{"compound": "nitrogen-doped HfO₂, monoclinic P21/c polymorph, 3.12% anion-site substitution, 1.56% of O sites vacant as compensation", "system": "epitaxially constrained to the polar phase's -2% biaxially strained (111) plane, in its own most stable orientation, Hf₃₂O₆₁N₂ cell", "method": "LDA", "remark": "not checked against measurements; the monoclinic phase is strongly distorted", "energy relative to the polar Pca21 film [meV per formula unit]": 18.6}